When Sc3Ta2N3O4 (I-4m2, tetragonal) is calculated with r2SCAN, the density is 6.752 g cm⁻³, the average nearest-neighbor distance ⟨dNN⟩ is 2.026 angstrom, the cell length a is 3.943 angstrom, the c-axis length is 19.07 angstrom and the average distance from the Sc site to its first coordination shell is 2.683 angstrom.
When a 2D sheet of InGaSSe (+2% uniaxial strain along the shortest lattice vector, other dimensions fixed) is calculated with PBE, the average nearest-neighbor distance ⟨dNN⟩ is 2.532 angstrom, the thickness t measured between outermost atomic centres is 5.007 angstrom, the minimum first-shell distance around Ga is 2.436 angstrom and the longest Ga–neighbour distance in the first coordination sphere is 2.645 angstrom.
When Zr2Mo2C3Si (P6_3mc, hexagonal) is calculated with r2SCAN, the density of electronic states g(E) within roughly 0.4 eV on either side of the Fermi level is 0.360 states/eV per atom.
We ran LDA+U on ordered CdS0.5Te0.5 (P-4m2, tetragonal) and found that its mean atomic volume is 28.3 Å3/atom.
When diaspore (HAlO2) (Pnma) is calculated with MACE-MPA-0 (machine-learned potential), the E_f is -2.46 eV/atom. As measured, it has a formation enthalpy of -999.4 kJ/mol, or -2.59 eV/atom (diaspore, 298.15 K).
When WC-type NbN ((0001) in-plane biaxial strain of -2.4%) is calculated with RPBE, the density of electronic states g(E) within roughly 0.2 eV on either side of the Fermi level is 0.096 states/eV per atom, the total energy per atom referenced to zero strain is 29.43 meV per atom and the half-trace of the in-plane stress tensor (compression negative) is -18.46 GPa.
We ran PBE+D3(BJ) on HfCl4 (C2/c, monoclinic) and found that its calculated VBM–CBM gap is 3.84 eV.
We ran PET-OMat-S (machine-learned potential) on W4CoNi (R-3m, rhombohedral) (remark: without LO-TO splitting) and found that its highest phonon wavenumber at q = 0 (without LO–TO splitting) is 227 cm⁻¹.
We ran r²SCAN+rVV10 on Sr2HfSnO6 (P4/mbm, tetragonal) (remark: doubtful: it includes the strain energy of another functional's geometry) and found that its energy relative to the I4/m ordering is 7.540 meV per atom.
When fluorite-type SiO2 is calculated with PBE+D3 (remark: doubtful: it includes the strain energy of another functional's geometry), the energy relative to the I4/mmm phase is 1204 meV per atom.
When GeBi2SeTe3 (Imm2) is calculated with PET-MAD-S 1.6 (machine-learned potential) (remark: without LO-TO splitting), the highest phonon wavenumber at q = 0 (without LO–TO splitting) is 170 cm⁻¹.
When Mn2RuPtSb2 (Pmn21) is calculated with MACE-MPA-0 (machine-learned potential), the mean atomic volume is 17.9 Å3/atom.
When AuSe3 (P4/mmm, tetragonal) is calculated with PBE+D4, the bulk elastic modulus is 68 GPa.
When Ge2SeTe (Cm) is calculated with r2SCAN, the cell length a is 13.68 angstrom, the lattice parameter b is 4.060 angstrom, the c-axis length is 11.95 angstrom, the density is 5.604 g cm⁻³, the average nearest-neighbor distance ⟨dNN⟩ is 2.661 angstrom and the interaxial angle β in the conventional cell is 109.6 °.
When ordered Nb0.75Ta0.25O2 (Cmmm, orthorhombic) is calculated with LDA, the E_f is -3.02 eV/atom.
When tetragonal LaC2 (external pressure of 8 GPa) is calculated with PBE, the (V − V0)/V0 is -7.317 %.
When Zr2Nb2Si3Ge (Pm, monoclinic) is calculated with PET-MAD-S 1.6 (machine-learned potential), the bulk elastic modulus is 152 GPa.
We ran SevenNet-l3i5 (machine-learned potential) on NiSi2 (Fm-3m, cubic) ((111) in-plane biaxial strain of -2%) and found that its total energy per atom referenced to zero strain is 3.515 meV per atom and its half-trace of the in-plane stress tensor (compression negative) is -1.919 GPa.
When TaSbO5 (Pm, monoclinic) is calculated with PBE, the min. optical phonon freq. at Γ (imag. as negative) is 58.33 cm⁻¹, the mean electronic dielectric constant ε∞ is 4.740 and the n_avg (long-wavelength limit, mean over directions) is 2.177.
We ran r²SCAN+SOC on Li2BiAsF12 (P-1, triclinic) (remark: doubtful: it includes the strain energy of another functional's geometry) and found that its E_f is -2.42 eV/atom.
We ran PBEsol on Mg3CdZn2S6 (P3m1) (on the lattice of Mg3CdZn2Se6) and found that its hole conductivity effective mass (directional harmonic mean) is 0.593 m_0.
When Li3Te4VO12 (P1) is calculated with PBEsol (remark: doubtful: it includes the strain energy of another functional's geometry), the E_f is -1.54 eV/atom.
When Sc2AlN3 (I4/mmm) is calculated with PET-MAD-S 1.6 (machine-learned potential) (remark: without LO-TO splitting), the highest phonon wavenumber at q = 0 (without LO–TO splitting) is 731 cm⁻¹.
When LiInO2 (R-3m, rhombohedral) is calculated with PBE0@PBE, the calculated minimum direct energy gap is 4.724 eV.